DFT results

formula	symmetry	functional	mean atomic volume [Å3/atom]
monoclinic Sc$_2$Zr$_4$Ga$_3$N$_3$	#15	r²SCAN	16.0
orthorhombic PuWC$_2$	#62	r²SCAN	13.1